DFT results

BaIn3Bi2 (#12), (110) slab, film 10.6 angstroms in thickness; r2SCAN; E_vac − EF: 3.5 eV